Simulation summary

formula  space group  system  method  result
Sc4GaC2Bi  P-6m2  on the lattice of Sc4GaC2Sb  r²SCAN  single-crystal elastic constant C33 199.9 GPa; single-crystal elastic constant C44 56.86 GPa; Poisson's ratio from the Hill-averaged bulk and shear moduli 0.243; polycrystalline P-wave velocity 5.841 km s⁻¹; isotropic aggregate V<sub>S</sub> 3.401 km s⁻¹; θ<sub>D</sub>^el 432.0 K
Pt-Zr compound Pt<sub>8</sub>Zr  I4/mmm  -  r²SCAN  single-crystal elastic constant C33 334.6 GPa; single-crystal elastic constant C44 107.7 GPa; Poisson's ratio from the Hill-averaged bulk and shear moduli 0.349; polycrystalline P-wave velocity 4.353 km s⁻¹; isotropic aggregate V<sub>S</sub> 2.098 km s⁻¹; θ<sub>D</sub>^el 280.2 K
SrSnO<sub>3</sub> (strontium tin oxide)  R-3  -  GGA-PBEsol  single-crystal elastic constant C33 154.9 GPa; single-crystal elastic constant C44 46.80 GPa; Poisson's ratio from the Hill-averaged bulk and shear moduli 0.325; polycrystalline P-wave velocity 5.614 km s⁻¹; isotropic aggregate V<sub>S</sub> 2.861 km s⁻¹; θ<sub>D</sub>^el 389.6 K
ZrNbAg12Sb2  I4/mmm  on the lattice of ZrNbPd12Sb2  r²SCAN  single-crystal elastic constant C33 261.5 GPa; single-crystal elastic constant C44 75.99 GPa; Poisson's ratio from the Hill-averaged bulk and shear moduli 0.421
BaSrSbI  R3m  -  HSE  single-crystal elastic constant C33 29.35 GPa; single-crystal elastic constant C44 11.90 GPa; Poisson's ratio from the Hill-averaged bulk and shear moduli 0.262; polycrystalline P-wave velocity 2.891 km s⁻¹; isotropic aggregate V<sub>S</sub> 1.641 km s⁻¹; θ<sub>D</sub>^el 154.6 K
Hf<sub>4</sub>GaGeSi<sub>2</sub>  P-6m2  -  r²SCAN  single-crystal elastic constant C33 191.3 GPa; single-crystal elastic constant C44 95.42 GPa; Poisson's ratio from the Hill-averaged bulk and shear moduli 0.340; polycrystalline P-wave velocity 4.180 km s⁻¹; isotropic aggregate V<sub>S</sub> 2.060 km s⁻¹; θ<sub>D</sub>^el 254.4 K
Ni-Co-Al compound NiCo<sub>3</sub>Al<sub>4</sub>  P4/mmm  -  GGA-PBEsol  single-crystal elastic constant C33 212.3 GPa; single-crystal elastic constant C44 146.3 GPa; Poisson's ratio from the Hill-averaged bulk and shear moduli 0.293; polycrystalline P-wave velocity 7.010 km s⁻¹; isotropic aggregate V<sub>S</sub> 3.795 km s⁻¹; θ<sub>D</sub>^el 560.5 K
Mo<sub>4</sub>HfSiN<sub>2</sub>  P-6m2  -  r²SCAN  single-crystal elastic constant C33 359.1 GPa; single-crystal elastic constant C44 21.76 GPa; Poisson's ratio from the Hill-averaged bulk and shear moduli 0.441; polycrystalline P-wave velocity 5.035 km s⁻¹; isotropic aggregate V<sub>S</sub> 1.636 km s⁻¹; θ<sub>D</sub>^el 231.8 K